DFT results

crystal	symmetry	theory	bulk modulus B [GPa]
YMg2B6	No. 166	PBEsol	158